Computed values

Task: estimate the r²SCAN result for double perovskite LiLa2IrO6.
Answer: largest phonon frequency in the Brillouin zone 687 1/cm, ⟨ωph⟩ 316 1/cm, TD derived from the average phonon frequency 607 K, largest frequency gap in the phonon band structure 55 1/cm, zero-point energy 58.8 meV per atom and isochoric specific heat capacity (298 K) 0.349 J/g·K

Q: What does r2SCAN+rVV10 give for Cr3Te4 (C2/m)?
A: The largest phonon frequency in the Brillouin zone is 233 1/cm, the ⟨ωph⟩ is 138 1/cm, the TD derived from the average phonon frequency is 264 K, the largest frequency gap in the phonon band structure is 33 1/cm, the zero-point energy is 25.6 meV per atom and the isochoric specific heat capacity (298 K) is 0.251 J/g·K.

Q: What does r²SCAN give for As2 Ca1 Zn2 (P-3m1, trigonal)?
A: The largest phonon frequency in the Brillouin zone is 254 1/cm, the maximum ωLO(Γ) is 249 1/cm, the ⟨ωph⟩ is 150 1/cm, the TD derived from the average phonon frequency is 288 K, the largest frequency gap in the phonon band structure is 0 1/cm and the zero-point energy is 27.9 meV per atom.

Task: estimate the r²SCAN result for Heusler MgNi2Sn.
Answer: largest phonon frequency in the Brillouin zone 294 1/cm, ⟨ωph⟩ 170 1/cm, TD derived from the average phonon frequency 327 K, largest frequency gap in the phonon band structure 94 1/cm, zero-point energy 31.7 meV per atom and isochoric specific heat capacity (298 K) 0.359 J/g·K

Task: estimate the r2SCAN+U result for Ba2 Fe3 O8 Y1 (P4/mmm, tetragonal).
Answer: largest phonon frequency in the Brillouin zone 712 1/cm, ⟨ωph⟩ 301 1/cm, TD derived from the average phonon frequency 578 K, largest frequency gap in the phonon band structure 0 1/cm, zero-point energy 56.1 meV per atom and isochoric specific heat capacity (298 K) 0.435 J/g·K

Q: What does r2SCAN+U give for Co3 Mg1 Ni1 O8 (R-3m, rhombohedral)?
A: The largest phonon frequency in the Brillouin zone is 674 1/cm, the maximum ωLO(Γ) is 672 1/cm, the ⟨ωph⟩ is 414 1/cm, the TD derived from the average phonon frequency is 794 K, the largest frequency gap in the phonon band structure is 0 1/cm and the zero-point energy is 76.9 meV per atom.

Q: What does r2SCAN+U give for iron(II) sulfite (R-3, rhombohedral)?
A: The largest phonon frequency in the Brillouin zone is 992 1/cm, the maximum ωLO(Γ) is 986 1/cm, the ⟨ωph⟩ is 411 1/cm, the TD derived from the average phonon frequency is 788 K, the largest frequency gap in the phonon band structure is 167 1/cm and the zero-point energy is 76.4 meV per atom.

Q: What does r2SCAN+rVV10 give for Cs2 Pt3 Se4 (Fmmm, orthorhombic)?
A: The largest phonon frequency in the Brillouin zone is 239 1/cm, the ⟨ωph⟩ is 124 1/cm, the TD derived from the average phonon frequency is 237 K, the largest frequency gap in the phonon band structure is 28 1/cm, the zero-point energy is 23.0 meV per atom and the isochoric specific heat capacity (298 K) is 0.185 J/g·K.

Task: estimate the r²SCAN result for Cr1 Mn1 S4 V1 (Cm, monoclinic) (remark: may be too low, without LO-TO splitting).
Answer: largest phonon frequency in the Brillouin zone 365 1/cm

Q: What does r2SCAN+U give for Ga1 Mo1 O4 (I41md, tetragonal)?
A: The largest phonon frequency in the Brillouin zone is 843 1/cm, the ⟨ωph⟩ is 394 1/cm, the TD derived from the average phonon frequency is 755 K, the largest frequency gap in the phonon band structure is 0 1/cm, the zero-point energy is 73.2 meV per atom and the isochoric specific heat capacity (298 K) is 0.478 J/g·K.

Task: estimate the r²SCAN result for Al2 Ge2 O8 Sr1 (P-3, trigonal).
Answer: largest phonon frequency in the Brillouin zone 1148 1/cm, maximum ωLO(Γ) 1148 1/cm, ⟨ωph⟩ 427 1/cm, TD derived from the average phonon frequency 818 K, largest frequency gap in the phonon band structure 135 1/cm and zero-point energy 79.3 meV per atom

Task: estimate the r2SCAN+rVV10 result for Bi3 O2 Sr6 (I4/mmm, tetragonal).
Answer: largest phonon frequency in the Brillouin zone 327 1/cm, ⟨ωph⟩ 132 1/cm, TD derived from the average phonon frequency 254 K, largest frequency gap in the phonon band structure 46 1/cm, zero-point energy 24.6 meV per atom and isochoric specific heat capacity (298 K) 0.221 J/g·K

Task: estimate the r²SCAN result for silver arsenate (R3c, rhombohedral).
Answer: largest phonon frequency in the Brillouin zone 813 1/cm, maximum ωLO(Γ) 813 1/cm, ⟨ωph⟩ 277 1/cm, TD derived from the average phonon frequency 531 K, largest frequency gap in the phonon band structure 275 1/cm and zero-point energy 51.5 meV per atom

Task: estimate the r²SCAN result for NaAg3S2 (Fd-3m).
Answer: largest phonon frequency in the Brillouin zone 308 1/cm, maximum ωLO(Γ) 304 1/cm, ⟨ωph⟩ 130 1/cm, TD derived from the average phonon frequency 250 K, largest frequency gap in the phonon band structure 30 1/cm and zero-point energy 24.2 meV per atom

Q: What does r²SCAN give for Al3 Dy1 (R-3m, rhombohedral)?
A: The largest phonon frequency in the Brillouin zone is 321 1/cm, the ⟨ωph⟩ is 211 1/cm, the TD derived from the average phonon frequency is 405 K, the largest frequency gap in the phonon band structure is 21 1/cm, the zero-point energy is 39.2 meV per atom and the isochoric specific heat capacity (298 K) is 0.373 J/g·K.

Q: What does r²SCAN give for InGaIrO6 (P-31c)?
A: The largest phonon frequency in the Brillouin zone is 736 1/cm, the ⟨ωph⟩ is 378 1/cm, the TD derived from the average phonon frequency is 725 K, the largest frequency gap in the phonon band structure is 31 1/cm, the zero-point energy is 70.2 meV per atom and the isochoric specific heat capacity (298 K) is 0.353 J/g·K.